At the transition-state theory on r2SCAN+rVV10 level, the reaction SiCl4(g) → SiCl3* + Cl* (dissociative adsorption; SiCl3 goes to the Ge atom and Cl to the Si atom) at the two atoms of one dimer (bare Si and bare Ge) on otherwise H-covered Si(001)-2×1 (2.36 nm² cell) (remark: this method missed its lab check on barriers) shows a log10 of the number of barrier crossings per second per free site from the gas at 1 Torr, 400 °C of 1.0, a log10 of the number of barrier crossings per second per free site from the gas at 1 Torr, 600 °C of 1.2, a log10 of the number of barrier crossings per second per free site from the gas at 1 Torr, 800 °C of 1.4, a log10 of the number of barrier crossings per second per free site from the gas at 1 Torr, 1000 °C of 1.5, a log10 k_ads→TS (k in s⁻¹) at 400 °C of 9.2 and a log10 k_ads→TS (k in s⁻¹) at 600 °C of 9.8.
At the DD-r2SCAN level, interstitial Cu in monoclinic HfO2 in P21/c (net spin 1 μB at charge +2 and 0 μB at charge +1) (remark: the host also self-traps holes; such values missed their lab check) shows a vertical emission energy for radiative capture of a hole by the defect in charge state +1 of 1.06 eV and a vertical optical transition energy for hole ionization at q = +2 of 4.54 eV.
At the r2SCAN-D4//PBE0-D3(BJ) level, the gas-phase reaction SiH3OCH(CH3)2 → SiHOCH(CH3)2 + H2 (remark: not checked against measurements) shows an enthalpy change for the reaction at 298 K of 189.3 kJ/mol.
According to rev-vdW-DF2, the reaction Ta(CH3NCH2)(N(CH3)2)4* → Ta(N(CH3)2)4* + CH3NCH2* on Si-terminated TaSi2(10-12) (remark: an earlier saddle may be higher) has a tantalum-carbon distance in the activated complex (bond being broken) of 3.41 Å, a transition-state imaginary-mode wavenumber with immobile slab atoms, sign dropped of 59 cm⁻¹, a q_ads(TS), net Bader charge of -1.23 e and a ZPVE correction to the forward barrier height of -0.02 eV.
According to RPBE//r2SCAN+rVV10, the reaction HfCl4 → HfCl3* + Cl* on Ru(0001)-(2×2)-O (0.25 ML, hcp sites) (1.01 nm² supercell) (remark: not checked against measurements) has a ΔE, separated reactants → adsorbed products, annealed surface of -0.36 eV.
According to r2SCAN meta-GGA, an O atom (neighbours Ga at 1.85 Å (which has 4 O), In at 2.04 Å (5 O), In at 2.22 Å (5 O); 2.87 Å from the defect) at an O vacancy (charge +2; the missing O was bonded to 3 In; nearest metals In at 2.3 Å, In at 2.5 Å, In at 3.0 Å, In at 3.2 Å and In at 3.5 Å) in amorphous In-Ga-Zn oxide (In:Ga:Zn = 10:1:1) (remark: such values missed their lab check; a learned potential made the glass) has an electric quadrupole coupling constant C_Q of the O-17 nucleus of 5.70 MHz and a quadrupole asymmetry parameter η of 0.40.
According to rev-vdW-DF2//r2SCAN+rVV10, the removal of one surface atom as SiCl(g) on H-terminated Si(110) (one H per top Si atom) with 0.8 H per nm² replaced by Cl (1.25 nm² surface cell) (remark: not checked against measurements; an upper bound) has a removal energy of the most easily removed site found, with surface species providing any ligands of 5.22 eV.
At the DFT-LDA level, wurtzite Al0.75Sc0.25N with Ca on 2.08% of the cation sites and O on 2.08% of the anion sites (stress-free, one quasi-random Al35Sc12CaN47O cell, single domain) (remark: the same calculation in r2SCAN+rVV10 missed its lab check) shows a piezoelectric charge constant d33 of 20.6 pm/V, a piezoelectric charge constant d31 of -7.6 pm/V, a piezoelectric charge constant d15 of -3.3 pm/V and an effective piezoelectric coefficient d33,f of a clamped film along c of 11.37 pm/V.